compound	space group	case	functional	remark	ordinary weak-field Hall coefficient at 295 K (negative if electron-like) (field along a) [×10⁻¹⁰ m³/C]	ordinary weak-field Hall coefficient at 295 K (negative if electron-like) (field along c) [×10⁻¹⁰ m³/C]	ordinary weak-field Hall coefficient at 295 K (negative if electron-like) (averaged over directions) [×10⁻¹⁰ m³/C]
Al2Ru2LaB	P4/mmm	after r2SCAN structural relaxation	r²SCAN + Boltzmann transport with a constant relaxation time	this method missed its lab check on Hall coefficients for a constant mean free path	8.33	2.15	6.27